Simulation summary

* nickel platinum silicide (NiPtSi2) [P2_1/m], (111) face: RPBE adsorption energy of intact H2 (RPBE) -0.22 eV